| Formula | Symmetry | Theory | VB1–VB2 splitting [eV] |
|---|---|---|---|
| In₂ErLiCl₆ | P2₁/c | r2SCAN+rVV10 | 0.00 |
| PaRb₅O₅ | C2/c | r²SCAN | 0.00 |
| Rb₂GeB₄O₉ | P2₁ | r²SCAN | 0.00 |
| C₃₈H₃₂As₂ | C2 | r2SCAN+rVV10 | 0.10 |
| Cs₂SO₃ | P3̄m1 | r²SCAN | 0.00 |
| MgSr₂As₂ | Cmc2₁ | r2SCAN+rVV10 | 0.07 |
| K3SmNb2O8 | P-3m1 | r²SCAN | 0.00 |
| ThLi₂Sb₂ | P3̄m1 | r2SCAN+rVV10 | 0.00 |
| Rb₂N₃Br | P4/mbm | r2SCAN+rVV10 | 0.34 |
| CeAgO₅As | C2/c | r²SCAN | 0.00 |
| C4H6N2O3 | P212121 | r2SCAN+rVV10 | 0.00 |
| Tl2Hg3F8 | C2/m | r²SCAN | 0.06 |
| Nb₆Ba₃Si₄O₂₆ | P6̄2m | r²SCAN | 0.00 |
| Mg₃CaO₄ | Pmmm | r²SCAN | 0.00 |
| Sr₃SbCl₃ | Pm3̄m | r2SCAN+rVV10 | 0.00 |
| Zn₂SrP₂ | I4/mmm | r²SCAN | 0.25 |
| C₁₂H₇Cl₂NO₆ | Pc | r2SCAN+rVV10 | 0.07 |
| TlCs₃F₆ | I4/mmm | r²SCAN | 0.41 |
| DyTbRb₂S₄ | P2/m | r2SCAN+rVV10 | 0.00 |
| Ga₂SbP | I4̄2d | r²SCAN | 0.03 |
| ZrHgF₆ | Fm3̄m | r²SCAN | 0.00 |
| U₃CdTl₄O₁₂ | Im3̄m | r²SCAN | 0.00 |
| Rb3PtH5 | P4/mbm | r²SCAN | 0.47 |
| Cs₂Te₂O₅ | Pbca | r²SCAN | 0.00 |
| Li2PtF6 | P42/mnm | r²SCAN | 0.00 |
| benitoite-type CdKP₃O₉ | - | r²SCAN | 0.04 |
| lithium metaniobate (LiNbO₃) | P2₁/c | r²SCAN | 0.00 |
| Cs5Ga3Se7 | C2/m | r2SCAN+rVV10 | 0.06 |
| C12H6O4S4 | P21/c | r2SCAN+rVV10 | 0.14 |
| ScAgBaSe₃ | Pnma | r2SCAN+rVV10 | 0.03 |
| C8H7BF4O2Si | P-1 | r2SCAN+rVV10 | 0.56 |
| Al₂PdCl₈ | P2₁/c | r2SCAN+rVV10 | 0.00 |